DFT results

Formula  Space group  Functional  net magnetization [μB per atom]
orthorhombic Nb2Si3As  #63  r2SCAN meta-GGA  0.0